Computed values

* free-standing (100) slab of polar orthorhombic (Pca21) ZrO2 with 6 cation layers, polar axis c, 1×2 cell, bare, 1 Hf for Zr per 51 Å² cell, dopants in the middle layers: LDA on r²SCAN+rVV10 geometries (remark: not checked against measurements; the doped film is only metastable) solution energy (taking up monoclinic HfO2 and giving off monoclinic ZrO2) 0.028 eV per Hf, absolute change in vacuum-level offset upon doping 0.02 eV